Relaxed structures from a DFT study of the Si vacancy at the Si core of the 90° Shockley partial in SiC (F-43m)

They can include metastable forms and reference structures, such as a clean host or a free molecule. Learned potentials proposed many of the starting structures, and made any amorphous part.

The defect in the dipole's cell (C288Si287, charge -1, net moment 1 μB), relaxed in r2SCAN:
575
Lattice="15.0888 -15.1411 0.0158 16.9147 15.1411 -0.0209 0 0 12.3218" pbc="T T T"
C 15.715 -12.925 0.014
Si 17.465 -12.282 0.016
C 12.055 -10.417 0.017
C 17.394 -10.392 0.008
Si 13.838 -9.779 0.015
C 8.444 -7.882 0.028
C 13.824 -7.885 0.012
Si 15.608 -7.253 0.008
Si 10.245 -7.244 0.012
C 15.646 -5.363 0.006
Si 22.702 -4.789 0.017
Si 6.638 -4.651 0.031
Si 12.092 -4.718 0.008
C 22.755 -2.901 0.021
C 27.852 -2.92 0.008
C 12.197 -2.828 0.002
C 6.592 -2.744 0.038
Si 2.903 -2.185 0.025
Si 14.024 -2.201 0
C 2.66 -0.298 0.031
Si 0.841 0.325 0.005
C 27.27 2.156 0.01
Si 29.048 2.828 0
C 12.841 4.741 -0.007
C 18.146 4.735 -0.001
C 23.546 4.684 0.034
Si 25.351 5.333 0.012
Si 14.608 5.364 -0.005
Si 19.946 5.361 0.006
C 14.629 7.247 0.002
C 19.971 7.262 0.007
Si 11.099 7.839 0.013
Si 16.397 7.885 0
Si 21.765 7.904 0.017
C 11.084 9.707 0.043
C 16.37 9.775 -0.002
C 21.757 9.811 0.012
Si 12.83 10.349 0.005
Si 18.139 10.415 0
C 18.05 12.305 -0.006
Si 14.479 12.906 -0.013
Si 8.474 -2.114 0.109
Si 6.181 0.488 0.111
Si 10.754 0.451 0.062
Si 23.54 2.758 0.068
Si 24.526 -2.326 0.17
C 25.059 -0.501 0.609
Si 8.506 0.223 0.931
C 26.595 -0.496 1.319
C 8.414 2.269 1.444
C 20.02 -10.344 1.532
Si 16.507 -9.769 1.55
C 16.491 -7.882 1.547
C 21.778 -7.891 1.521
Si 23.547 -7.303 1.538
Si 18.261 -7.245 1.542
C 18.292 -5.363 1.541
Si 20.067 -4.752 1.54
Si 14.771 -4.729 1.548
C 20.149 -2.867 1.536
C 14.877 -2.838 1.546
Si 11.33 -2.184 1.543
Si 16.689 -2.204 1.536
C 22.168 -0.381 1.487
C 11.653 -0.305 1.537
C 16.918 -0.318 1.519
Si 13.426 0.321 1.532
Si 18.745 0.312 1.494
Si 30.187 0.311 1.515
C 3.252 2.236 1.543
C 13.612 2.21 1.523
C 18.948 2.2 1.524
Si 15.395 2.842 1.529
Si 20.785 2.806 1.532
Si 4.965 2.934 1.524
Si 10.136 2.896 1.504
C 15.48 4.731 1.535
C 20.84 4.711 1.544
C 26.243 4.664 1.546
C 10.204 4.766 1.519
Si 6.7 5.384 1.483
Si 11.967 5.361 1.533
Si 17.262 5.366 1.537
C 11.983 7.231 1.549
C 17.288 7.259 1.541
Si 13.742 7.865 1.544
Si 19.072 7.895 1.544
C 13.717 9.745 1.547
C 19.05 9.792 1.543
Si 15.468 10.393 1.539
Si 20.836 10.443 1.547
C 15.381 12.28 1.528
Si 17.123 12.932 1.53
C 16.906 14.823 1.521
C 13.056 -12.937 1.552
Si 14.819 -12.296 1.556
C 14.739 -10.406 1.554
Si 11.133 -9.807 1.56
C 11.132 -7.894 1.559
Si 12.93 -7.256 1.555
Si 7.546 -7.23 1.571
C 23.545 -5.45 1.552
C 12.968 -5.356 1.555
C 7.562 -5.304 1.568
Si 25.294 -4.844 1.621
Si 9.399 -4.715 1.554
C 9.491 -2.861 1.551
C 3.846 -2.802 1.57
Si 21.924 -2.273 1.55
Si 26.97 -2.333 1.556
Si 5.64 -2.112 1.582
C 5.33 -0.234 1.634
Si 3.501 0.352 1.577
Si 26.27 2.726 1.557
Si 22.65 5.331 1.572
C 22.668 7.253 1.558
C 25.268 -2.999 1.713
C 24.381 2.107 1.659
Si 23.918 0.232 1.869
C 9.036 -0.315 2.836
Si 8.617 -2.132 3.043
C 29.29 -0.337 3.017
Si 10.781 0.336 3.044
Si 21.333 0.269 3.016
Si 27.41 0.263 2.968
C 10.989 2.224 3.039
Si 7.573 2.933 2.967
C 7.569 4.8 3.026
C 15.713 -12.925 3.097
Si 17.463 -12.282 3.099
C 12.051 -10.425 3.098
C 17.392 -10.397 3.09
Si 13.835 -9.783 3.094
Si 19.146 -9.748 3.08
C 8.443 -7.891 3.109
C 13.824 -7.889 3.094
C 19.129 -7.877 3.081
Si 10.244 -7.25 3.109
Si 15.608 -7.255 3.088
Si 20.897 -7.276 3.067
C 15.646 -5.365 3.086
C 20.905 -5.416 3.077
C 10.273 -5.348 3.113
Si 22.672 -4.848 3.085
Si 12.084 -4.714 3.1
Si 17.43 -4.732 3.081
Si 6.659 -4.636 3.108
C 22.678 -3.02 3.086
C 27.855 -2.905 3.103
C 12.176 -2.815 3.107
C 17.532 -2.844 3.077
C 6.655 -2.676 3.11
Si 2.881 -2.192 3.099
Si 14.016 -2.197 3.09
Si 19.322 -2.223 3.073
C 2.628 -0.302 3.099
C 14.252 -0.312 3.087
C 19.536 -0.334 3.052
Si 0.833 0.324 3.08
Si 16.07 0.322 3.071
C 16.264 2.209 3.066
C 21.65 2.157 3.096
C 27.245 2.161 3.07
C 5.804 2.368 3.068
Si 12.757 2.843 3.06
Si 18.069 2.839 3.067
Si 29.036 2.817 3.068
C 12.833 4.727 3.072
C 18.149 4.734 3.075
C 23.542 4.68 3.134
Si 25.35 5.326 3.095
Si 9.332 5.385 3.052
Si 14.604 5.357 3.075
Si 19.949 5.359 3.083
C 9.337 7.245 3.071
C 14.626 7.241 3.081
C 19.975 7.264 3.084
Si 11.105 7.839 3.094
Si 16.394 7.881 3.08
Si 21.771 7.908 3.093
C 11.094 9.695 3.125
C 16.365 9.77 3.079
C 21.767 9.828 3.088
Si 12.83 10.354 3.093
Si 18.132 10.409 3.079
C 18.036 12.297 3.073
Si 14.474 12.915 3.06
Si 5.995 0.518 3.225
Si 23.528 2.757 3.188
Si 24.36 -2.35 3.266
C 23.845 -0.514 3.732
Si 8.094 0.504 4.2
C 22.301 -0.502 4.402
C 8.425 2.318 4.515
C 13.04 -12.94 4.631
Si 14.811 -12.301 4.636
C 14.734 -10.41 4.636
C 20.022 -10.353 4.627
Si 11.152 -9.787 4.644
Si 16.504 -9.772 4.631
C 11.145 -7.885 4.646
C 16.488 -7.885 4.628
C 21.775 -7.874 4.61
Si 12.937 -7.252 4.636
Si 23.546 -7.286 4.626
Si 7.545 -7.231 4.648
Si 18.258 -7.249 4.621
C 12.976 -5.356 4.635
C 18.287 -5.37 4.622
C 23.547 -5.429 4.638
C 7.553 -5.303 4.65
Si 20.062 -4.766 4.617
Si 9.37 -4.671 4.646
Si 14.775 -4.729 4.628
C 20.136 -2.891 4.616
C 3.817 -2.829 4.637
C 14.883 -2.84 4.625
Si 21.907 -2.329 4.608
Si 26.966 -2.274 4.634
Si 16.691 -2.203 4.618
Si 5.589 -2.141 4.643
C 26.74 -0.381 4.552
C 16.913 -0.316 4.611
Si 13.397 0.336 4.628
Si 18.723 0.316 4.597
Si 30.164 0.308 4.58
C 3.249 2.233 4.628
C 13.619 2.217 4.604
C 18.935 2.205 4.612
Si 15.403 2.843 4.607
Si 20.765 2.82 4.62
Si 26.34 2.806 4.644
Si 4.973 2.919 4.617
Si 10.178 2.894 4.571
C 15.484 4.732 4.614
C 20.833 4.72 4.628
C 26.279 4.709 4.631
C 10.207 4.764 4.592
Si 6.693 5.405 4.572
Si 11.974 5.364 4.614
Si 17.265 5.364 4.616
C 11.986 7.233 4.631
C 17.288 7.255 4.62
C 22.663 7.259 4.639
Si 13.746 7.864 4.623
Si 19.069 7.888 4.624
C 13.72 9.741 4.627
C 19.042 9.781 4.621
Si 15.468 10.396 4.618
Si 20.822 10.425 4.624
C 15.379 12.287 4.608
Si 17.122 12.933 4.611
C 16.901 14.825 4.598
Si 25.304 -4.829 4.679
C 25.283 -2.975 4.739
C 9.407 -2.748 4.652
Si 11.289 -2.157 4.653
C 5.162 -0.28 4.699
C 11.538 -0.272 4.66
Si 3.424 0.339 4.659
C 24.555 2.14 4.745
Si 22.643 5.342 4.654
Si 24.991 0.258 4.956
C 7.822 -0.28 5.922
Si 21.506 0.261 6.046
Si 19.334 -2.219 6.149
Si 8.327 -2.123 6.113
C 19.623 -0.336 6.097
C 29.371 -0.34 6.137
Si 16.066 0.324 6.146
Si 27.574 0.262 6.088
C 21.683 2.159 6.137
C 5.869 2.266 6.138
C 11.063 2.345 6.13
Si 7.58 2.946 6.058
Si 12.812 2.895 6.145
C 7.571 4.802 6.104
Si 9.338 5.388 6.128
C 9.339 7.244 6.147
Si 14.481 12.907 6.15
C 15.712 -12.926 6.179
Si 17.461 -12.283 6.178
C 12.056 -10.42 6.183
C 17.393 -10.394 6.171
Si 13.839 -9.78 6.179
Si 19.146 -9.737 6.159
C 8.444 -7.879 6.191
C 13.826 -7.886 6.176
C 19.136 -7.862 6.161
Si 15.609 -7.253 6.17
Si 20.907 -7.252 6.153
Si 10.242 -7.235 6.184
C 15.647 -5.362 6.168
C 20.929 -5.378 6.161
C 10.271 -5.319 6.181
Si 22.703 -4.788 6.178
Si 6.609 -4.686 6.188
Si 12.09 -4.712 6.173
Si 17.433 -4.729 6.162
C 22.756 -2.9 6.182
C 27.853 -2.917 6.171
C 6.535 -2.797 6.189
C 12.189 -2.821 6.168
C 17.537 -2.84 6.158
Si 2.892 -2.189 6.187
Si 14.023 -2.197 6.163
C 2.639 -0.302 6.22
C 14.26 -0.312 6.156
Si 0.83 0.324 6.182
Si 6.064 0.37 6.18
C 16.263 2.212 6.151
C 27.269 2.156 6.173
Si 18.066 2.843 6.151
Si 23.54 2.758 6.229
Si 29.048 2.827 6.164
C 18.146 4.735 6.159
C 23.546 4.684 6.195
C 12.861 4.763 6.155
Si 25.351 5.334 6.174
Si 14.622 5.376 6.157
Si 19.944 5.357 6.167
C 14.636 7.255 6.163
C 19.966 7.256 6.168
Si 11.104 7.85 6.173
Si 16.401 7.889 6.161
Si 21.758 7.893 6.176
C 11.086 9.714 6.204
C 16.37 9.777 6.16
C 21.737 9.794 6.169
Si 12.832 10.354 6.166
Si 18.136 10.413 6.161
C 18.044 12.303 6.156
Si 24.527 -2.325 6.331
Si 10.893 0.498 6.269
C 25.059 -0.5 6.77
Si 8.797 0.534 7.269
C 26.595 -0.495 7.481
C 22.168 -0.38 7.648
C 8.442 2.347 7.57
C 13.058 -12.938 7.717
Si 14.821 -12.296 7.72
C 14.74 -10.407 7.717
C 20.027 -10.359 7.686
Si 11.133 -9.803 7.723
Si 16.507 -9.769 7.711
C 11.132 -7.886 7.722
C 16.492 -7.882 7.708
C 21.775 -7.879 7.689
Si 12.932 -7.253 7.716
Si 23.547 -7.296 7.702
Si 7.549 -7.221 7.733
Si 18.262 -7.244 7.701
C 12.97 -5.353 7.715
C 18.293 -5.363 7.701
C 23.545 -5.446 7.715
C 7.557 -5.286 7.726
Si 20.068 -4.751 7.702
Si 14.773 -4.728 7.708
Si 9.369 -4.63 7.703
C 20.15 -2.866 7.697
C 3.846 -2.799 7.732
C 14.879 -2.836 7.705
C 9.403 -2.677 7.665
Si 21.925 -2.272 7.712
Si 26.971 -2.331 7.718
Si 16.691 -2.202 7.696
Si 11.328 -2.147 7.698
C 11.705 -0.298 7.749
C 16.921 -0.315 7.68
Si 13.463 0.326 7.718
Si 18.748 0.313 7.655
Si 30.189 0.311 7.684
C 3.265 2.235 7.699
C 13.633 2.218 7.69
C 18.949 2.202 7.686
Si 26.27 2.728 7.719
Si 15.41 2.848 7.694
Si 20.786 2.807 7.694
Si 4.985 2.91 7.676
Si 10.19 2.953 7.654
C 15.487 4.737 7.698
C 20.842 4.713 7.706
C 26.243 4.668 7.709
C 10.215 4.8 7.68
Si 22.652 5.334 7.734
Si 6.693 5.404 7.651
Si 11.983 5.38 7.693
Si 17.268 5.37 7.7
C 11.989 7.244 7.71
C 17.291 7.262 7.703
C 22.669 7.258 7.719
Si 13.748 7.873 7.705
Si 19.074 7.897 7.706
C 13.72 9.75 7.709
C 19.051 9.794 7.704
Si 15.471 10.397 7.701
Si 20.835 10.442 7.709
C 15.384 12.283 7.692
Si 17.127 12.934 7.696
C 16.91 14.824 7.698
Si 25.295 -4.841 7.783
Si 5.637 -2.126 7.756
C 5.413 -0.23 7.82
Si 3.528 0.354 7.751
C 24.381 2.108 7.821
C 25.268 -2.997 7.876
Si 23.918 0.233 8.03
C 8.932 -0.118 9.105
Si 27.408 0.264 9.13
Si 7.572 2.945 9.127
C 17.396 -10.398 9.25
Si 19.149 -9.749 9.236
C 19.13 -7.878 9.238
Si 15.609 -7.254 9.248
Si 20.896 -7.273 9.234
C 15.648 -5.364 9.246
C 20.905 -5.414 9.241
Si 22.672 -4.847 9.249
Si 17.431 -4.731 9.241
C 22.678 -3.019 9.248
C 17.533 -2.843 9.237
Si 14.02 -2.192 9.248
Si 19.323 -2.221 9.234
Si 8.568 -2.025 9.248
C 19.538 -0.332 9.213
C 29.288 -0.337 9.18
Si 16.084 0.323 9.24
Si 21.334 0.27 9.177
Si 10.797 0.37 9.245
C 11.002 2.243 9.189
C 16.27 2.212 9.234
C 27.245 2.163 9.231
C 5.817 2.375 9.232
Si 18.073 2.842 9.231
Si 29.037 2.818 9.229
Si 12.772 2.852 9.223
C 12.837 4.732 9.233
C 18.153 4.737 9.238
C 7.575 4.803 9.184
Si 9.334 5.39 9.218
Si 14.608 5.361 9.237
Si 19.952 5.363 9.246
C 9.338 7.247 9.234
C 14.628 7.244 9.243
C 19.979 7.27 9.246
Si 16.397 7.885 9.243
C 16.37 9.774 9.242
C 21.774 9.839 9.25
Si 18.139 10.415 9.243
C 18.05 12.305 9.238
Si 14.475 12.916 9.223
C 15.724 -12.925 9.258
Si 17.473 -12.283 9.259
C 12.052 -10.424 9.258
Si 13.836 -9.783 9.255
C 8.444 -7.877 9.27
C 13.826 -7.888 9.253
Si 10.238 -7.222 9.259
C 10.262 -5.293 9.252
Si 12.085 -4.702 9.255
Si 6.665 -4.622 9.275
C 27.856 -2.905 9.265
C 12.172 -2.808 9.256
C 6.66 -2.662 9.279
Si 2.902 -2.185 9.271
C 2.681 -0.295 9.28
C 14.278 -0.309 9.262
Si 0.859 0.326 9.251
C 21.651 2.159 9.257
Si 23.529 2.76 9.35
C 23.544 4.685 9.296
Si 25.352 5.334 9.256
Si 11.105 7.84 9.256
Si 21.776 7.916 9.256
C 11.094 9.696 9.287
Si 12.831 10.355 9.255
Si 24.359 -2.349 9.428
Si 6.162 0.564 9.42
C 23.844 -0.513 9.893
C 8.013 0.742 9.938
C 22.301 -0.501 10.563
C 8.384 2.127 10.593
C 26.737 -0.382 10.712
Si 30.167 0.309 10.739
Si 10.137 2.836 10.721
C 10.181 4.723 10.75
Si 6.7 5.395 10.74
C 13.044 -12.94 10.79
Si 14.816 -12.301 10.795
C 14.736 -10.41 10.795
C 20.023 -10.339 10.782
Si 11.151 -9.782 10.798
Si 16.506 -9.772 10.79
C 11.143 -7.877 10.792
C 16.489 -7.884 10.788
C 21.778 -7.88 10.773
Si 23.547 -7.29 10.791
Si 7.549 -7.218 10.812
Si 12.937 -7.249 10.792
Si 18.258 -7.249 10.78
C 12.976 -5.355 10.788
C 18.287 -5.37 10.782
C 23.547 -5.432 10.801
C 7.563 -5.285 10.811
Si 20.061 -4.765 10.779
Si 25.304 -4.831 10.842
Si 14.776 -4.729 10.786
Si 9.373 -4.635 10.808
C 20.135 -2.89 10.778
C 3.855 -2.801 10.807
C 14.884 -2.841 10.783
C 9.424 -2.703 10.813
Si 21.907 -2.329 10.77
Si 26.965 -2.275 10.795
Si 11.299 -2.152 10.808
Si 16.692 -2.203 10.779
Si 5.649 -2.109 10.828
C 11.55 -0.272 10.819
C 16.923 -0.317 10.777
Si 13.399 0.334 10.793
Si 18.728 0.316 10.76
Si 3.52 0.353 10.831
C 3.264 2.238 10.787
C 13.611 2.216 10.77
C 18.938 2.207 10.775
Si 15.399 2.843 10.772
Si 20.767 2.822 10.782
Si 26.34 2.807 10.804
Si 4.974 2.942 10.783
C 15.482 4.733 10.777
C 20.836 4.724 10.79
C 26.279 4.711 10.79
Si 11.957 5.342 10.775
Si 22.645 5.348 10.816
Si 17.266 5.367 10.779
C 11.977 7.217 10.792
C 17.291 7.26 10.782
C 22.668 7.268 10.8
Si 13.74 7.857 10.784
Si 19.075 7.896 10.786
C 13.719 9.735 10.788
C 19.055 9.793 10.783
Si 15.468 10.394 10.78
Si 20.842 10.445 10.791
C 15.381 12.286 10.768
Si 17.127 12.934 10.772
C 16.907 14.825 10.754
C 25.282 -2.977 10.9
C 5.341 -0.235 10.886
C 24.556 2.142 10.905
Si 24.99 0.258 11.117
Si 21.506 0.261 12.208
Si 27.573 0.262 12.246
Si 7.581 2.859 12.231
C 7.582 4.751 12.249
Si 19.146 -9.731 12.321
C 19.134 -7.859 12.321
Si 20.908 -7.255 12.314
C 20.929 -5.38 12.322
C 10.28 -5.341 12.325
Si 17.431 -4.731 12.323
C 17.536 -2.842 12.319
Si 19.334 -2.219 12.31
C 14.262 -0.317 12.315
C 19.624 -0.336 12.26
C 29.369 -0.341 12.292
Si 16.065 0.321 12.307
C 16.259 2.209 12.312
C 21.683 2.159 12.298
C 5.826 2.33 12.316
C 11.008 2.295 12.287
Si 18.064 2.843 12.312
Si 12.766 2.868 12.306
Si 9.332 5.361 12.293
C 9.338 7.227 12.308
